ZnGaAlTe4 (zinc gallium aluminum telluride) (I-4) | r2SCAN+rVV10 | √⟨u_c²⟩ of Zn at 298 K 0.125 Å | root-mean-square displacement of zinc perpendicular to the c axis at 298 K 0.122 Å | √⟨u_c²⟩ of Ga at 298 K 0.106 Å | root-mean-square displacement of gallium perpendicular to the c axis at 298 K 0.118 Å | √⟨u_c²⟩ of Al at 298 K 0.110 Å | root-mean-square displacement of aluminum perpendicular to the c axis at 298 K 0.108 Å